Calculated properties

r2SCAN+rVV10 gives C16H20Cl2CuN4O10 in No. 2 a C11 of 28.3 GPa, a C12 of 10.5 GPa, a C13 of 9.4 GPa, a C22 of 38.0 GPa, a C23 of 10.5 GPa and a C33 of 36.3 GPa.

r2SCAN meta-GGA gives Mg4Pt2AlSi in No. 187 an EFG tensor eigenvalue Vzz for Al of 5.95 ×10²¹ V/m², an Al-site field-gradient asymmetry parameter of 0.00, an absolute value of the nuclear quadrupole coupling constant of aluminum of 21.1 MHz, a highest zero-field quadrupole resonance frequency of the Al nuclei of 6.33 MHz, an EFG tensor eigenvalue Vzz for Si of 5.30 ×10²¹ V/m² and a Si-site field-gradient asymmetry parameter of 0.00.

r2SCAN+rVV10 predicts that AgCdScCl6 in No. 163 has a ΔE(VB1–VB2) of 0.00 eV.

r2SCAN+U predicts that ZnInMoO4 in No. 74 has a modulus of rigidity of 58.0 GPa, a Young's modulus E of 155 GPa, a Poisson's coefficient ν of 0.34, a theoretical density of 6.52 g/cm^3, an inverse volume compressibility of 160 GPa and a Ranganathan–Ostoja-Starzewski anisotropy index of 0.12.

r2SCAN meta-GGA gives Sc2GaSb in No. 63 an absolute value of the nuclear quadrupole coupling constant of antimony of 27.6 MHz and a highest zero-field quadrupole resonance frequency of the Sb nuclei of 7.93 MHz.

r2SCAN+rVV10 gives Ga2GeBi in No. 122 a worst-axis ρ0λ of 16.9 ×10⁻¹⁶ Ω m².

r2SCAN shifted to the HSE06 gap gives SrZnAsH in No. 129 a real part of the refractive index at 589 nm with the electric field perpendicular to c of 3.19 and a refractive index nc at 589 nm of 3.07.

r2SCAN+rVV10 gives C15H10F6S2 in P-1 an E_f of -0.39 eV per atom.